Computed values

Crystal & Symmetry & Case & Method & Remark & Result \\
\hline
L10 CuAu & P4/mmm & (100) surface & r2SCAN & - & surface energy per unit area 1.29 J m⁻² \\
Fm-3m Au(111) on I4/mmm Ba4As2O(001) & - & - & r2SCAN+rVV10 with HSE06 band edges & this method failed a lab check: a barrier's change between two metals on one substrate & electron barrier height 0.786 eV; hole barrier height 0.347 eV \\
marcasite-type NiSb$_2$(101)/hexagonal WC(10$\bar{1}$0) interface & - & - & r2SCAN+rVV10 & - & work of separation (WoS) 2.10 J m⁻²; smallest cross-interface atomic separation 2.00 Å; Φ(NiSb$_2$) − Φ(WC) -0.766 eV \\
Fm-3m GeTe(100) on Cmme Pb2OClF(001), fit 2 & - & - & r2SCAN+rVV10 with HSE06 band edges & - & valence band offset E$_v$(GeTe) − E$_v$(Pb$_2$OClF) 3.18 eV; conduction band offset E$_c$(GeTe) − E$_c$(Pb$_2$OClF) 0.125 eV \\
junction between K$_{0.5}$Na$_{0.5}$TaO$_3$ and BaSnO$_3$, coherently strained to (001)-oriented PrScO$_3$ & - & - & a dielectric-dependent hybrid+SOC & this method failed a lab check: barrier for electrons & conduction band offset E$_c$(BaSnO$_3$) − E$_c$(K$_{0.5}$Na$_{0.5}$TaO$_3$) -0.568 eV \\
hexagonal GaN(0001)A with a fcc Co(111) overlayer & - & - & r2SCAN+rVV10 with HSE06 band edges & this method failed a lab check: a barrier's change between two metals on one substrate & electron barrier height 1.47 eV; hole barrier height 1.73 eV \\
P42/mnm IrO2(110) on Pmn21 Cu2CdSiS4(110) & - & - & r2SCAN+rVV10 with HSE06 band edges & this method failed a lab check: a barrier's change between two metals on one substrate & electron barrier height 1.41 eV; hole barrier height 0.947 eV \\
InMg deposited on ZrO$_2$ & - & - & r2SCAN & a learned potential made the glass; this method failed a lab check: effective work function on HfO₂ & gate electrode EWF 3.54 eV \\
Ga1 In2 Se4 Tl1 & I222, No. 23 & - & r2SCAN & - & crystal density 6.18 g/cm3; energy relative to the most stable decomposition products 63 meV/atom; energy of cohesion 3.10 eV atom⁻¹ \\
tetragonal Zr$_3$GeO$_8$(001)/tetragonal CaO$_2$(001) interface & - & - & r2SCAN+rVV10 & - & work of separation (WoS) 0.768 J m⁻²; smallest cross-interface atomic separation 2.16 Å; interfacial dipole shift 0.441 eV \\
hexagonal AlN(11$\bar{2}$0)/orthorhombic Ta$_3$N$_5$(110) interface & - & - & r2SCAN+rVV10 with HSE06 band edges & - & valence band offset E$_v$(AlN) − E$_v$(Ta$_3$N$_5$) -0.572 eV; conduction band offset E$_c$(AlN) − E$_c$(Ta$_3$N$_5$) 2.84 eV \\
bcc W(110)/tetragonal CdZnTe$_2$(100) [zincblende (110)] interface & - & - & r2SCAN+rVV10 & - & smallest cross-interface atomic separation 2.78 Å; interfacial dipole shift 1.23 eV \\
cubic PbS(111) with a hexagonal Ti$_2$AlC(0001) overlayer & - & - & r2SCAN+rVV10 with HSE06 band edges & this method failed a lab check: a barrier's change between two metals on one substrate & hole barrier height 0.909 eV \\
bcc Na(110)/tetragonal CuAlS$_2$(110) interface & - & - & r2SCAN+rVV10 & - & smallest cross-interface atomic separation 2.69 Å; interfacial dipole shift -1.63 eV \\
tetragonal SnO(001)/orthorhombic InPO$_4$(011) interface & - & - & r2SCAN+rVV10 & - & work of separation (WoS) 0.216 J m⁻²; smallest cross-interface atomic separation 2.22 Å; interfacial dipole shift -1.06 eV \\
hexagonal Ru$_7$B$_3$(10$\bar{1}$0)/monoclinic ScTaO$_4$(010) interface & - & - & r2SCAN+rVV10 & this method failed a lab check: work of separation & work of separation (WoS) 1.39 J m⁻² \\